DFT results

Formula; Space group; Case; Theory; Remark; Result
Ba3YHf2O9; P-3m1; neutral Hf vacancy, 30-atom cell; PBEsol; -; DOS within ~0.4 eV of EF 0.974 states/eV per atom
WSi5C5N; #1; near configuration; HISS; -; DOS within ~0.4 eV of EF 0.210 states/eV per atom
ZnAuFe; #129; point defect Al_Fe, 1 out of 8; AM05; -; "DOS within ~0.4 eV of EF 0.526 states/eV per atom; electron spin polarization in an energy window around EF -31.13 %; total spin magnetic moment of the cell 16.04 μB; maximum local spin moment 2.400 μB"
Al8Cu4U; #139; point defect U_Al^× (12-fold site), supercell of 26 atoms; PBEsol; -; "DOS within ~0.4 eV of EF 0.787 states/eV per atom; electron spin polarization in an energy window around EF 17.99 %; total spin magnetic moment of the cell 3.54 μB; maximum local spin moment 1.058 μB"
Sn2Si6C7Ge; #8; point defect N_C (site 2 of 7), 1 out of 14; PBEsol; doubtful: the cell isn't fully relaxed; DOS within ~0.4 eV of EF 0.136 states/eV per atom
AuCa2Sr2; #12; -; r2SCAN; -; DOS within ~0.4 eV of EF 0.993 states/eV per atom
Ni7PdPtFe3; #25; -; BEEF-vdW; -; "DOS within ~0.4 eV of EF 0.918 states/eV per atom; electron spin polarization in an energy window around EF -63.21 %; maximum local spin moment 3.017 μB"
GaTiO3; #161; -; rMS-RPBEl; -; "DOS within ~0.4 eV of EF 0.543 states/eV per atom; electron spin polarization in an energy window around EF 99.20 %; maximum local spin moment 0.904 μB"
Pt5Se6Te4; P-3m1; As substituting for Te (site 2 of 2), 1 in 12; r²SCAN+D3(BJ); -; DOS within ~0.4 eV of EF 0.312 states/eV per atom
Cu3Au-type Ni3Pt; -; point defect Sc_Ni, 1 out of 24; optPBE-vdW; -; "DOS within ~0.4 eV of EF 1.514 states/eV per atom; electron spin polarization in an energy window around EF -42.01 %; maximum local spin moment 0.655 μB"
CuCoO3; #148; point defect Fe_Co, 1 out of 8; r²SCAN+rVV10; -; "DOS within ~0.4 eV of EF 0.366 states/eV per atom; electron spin polarization in an energy window around EF -64.79 %; maximum local spin moment 1.899 μB"
IrRuSrO6; #149; point defect O_i^×, supercell of 27 atoms; PBEsol; doubtful: the moment doesn't fit the electron count, so bands are partly filled on this k-mesh; "DOS within ~0.4 eV of EF 0.605 states/eV per atom; electron spin polarization in an energy window around EF 12.30 %; total spin magnetic moment of the cell 2.838 μB; maximum local spin moment 0.870 μB"
Ge7C; #25; point defect Mn_Ge (site 1 of 5), 1 out of 56; PBEsol; -; "DOS within ~0.4 eV of EF 0.125 states/eV per atom; electron spin polarization in an energy window around EF 3.25 %; total spin magnetic moment of the cell 3.416 μB; maximum local spin moment 3.175 μB"
Mo7TaN8; #8; point defect V_Mo^× (site 4 of 5), supercell of 32 atoms; HSE06; -; DOS within ~0.4 eV of EF 0.317 states/eV per atom
MoTaSe3Te; #25; point defect Fe_Mo (next to 4 Se and 2 Te), 25% Fe doping; r²SCAN+rVV10; -; DOS within ~0.4 eV of EF 0.472 states/eV per atom
Cu9Al2Ge; P4/mmm; -; PBEsol; -; DOS within ~0.4 eV of EF 0.299 states/eV per atom